[DFT (PBEsol)] InGaAl2O6 (space group R3), biaxially strained by +1.5% in the (0001) plane: theoretical smallest direct gap = 3.088 eV
[PBE+D3(BJ)] In2SeS (space group R3m), +1.5% strain along the [0001] axis, no transverse cell relaxation: theoretical smallest direct gap = 0.566 eV
[HSE06+D3(BJ)] AlIn3PAs3 (space group Pm), under 6 GPa pressure: theoretical smallest direct gap = 1.526 eV
[hybrid DFT (HSE06)] Ga2CS (space group R3m): theoretical smallest direct gap = 2.325 eV
[PBEsol0] GeSi3C3Sn (space group C2): theoretical smallest direct gap = 1.729 eV
[GFN1-xTB (tight binding)] SnSi7 (space group Cm), lattice parameters set to SnGe7 values: theoretical smallest direct gap = 0.367 eV
[PBE+D3(BJ)] CdZn3SeTe3 (space group P3m1), under 3 GPa pressure: theoretical smallest direct gap = 0.357 eV
[PBEsol0] YScAlN3 (space group Imm2): theoretical smallest direct gap = 2.920 eV
[GW (G0W0@PBE)] cubic perovskite cesium tin tribromide, biaxially strained by -1.2% in the (111) plane: theoretical smallest direct gap = 0.758 eV
[HSE06@PBE] GeSi5C6 (space group P3m1), under 4 GPa pressure: theoretical smallest direct gap = 4.164 eV
[PW91] pyrargyrite (silver thioantimonite), biaxially strained by -2.4% in the (0001) plane: theoretical smallest direct gap = 0.895 eV
[PBE0] indium vanadate (space group I4_1/a), lattice parameters set to LuVO4 values: theoretical smallest direct gap = 3.971 eV